Simulation summary

DFT (r2SCAN) predicts that InAlO3 [R-3] has an elastic tensor component C13 of 121.8 GPa, an elastic tensor component C33 of 343.6 GPa, an elastic tensor component C44 of 88.80 GPa, a ν_VRH of 0.297, a longitudinal wave speed cL in a polycrystal of 7.560 km s⁻¹ and a transverse acoustic velocity vT in polycrystalline form of 4.059 km s⁻¹.
DFT-PBEsol predicts that Ti6BP2 [P-62m] (remark: without LO-TO splitting) has an ω_max(Γ) of 617 1/cm.
SevenNet-0 (machine-learned potential) gives Ag5Pb [R32] (remark: without LO-TO splitting) an ω_max(Γ) of 135 1/cm.
MACE-MPA-0 (machine-learned potential) gives ScAl2CNO [R-3m] a V/N of 11.3 Å³ per atom.